DFT results

Formula; Symmetry; System; Theory; Result
MnIn2S2Se2; P1; on the lattice of MnGa2S2Se2; TASK; maximum site-projected spin moment 4.395 Bohr magnetons
Mg₄ZnSe₅; R3m; -; HISS; volume 25.4 Å3/atom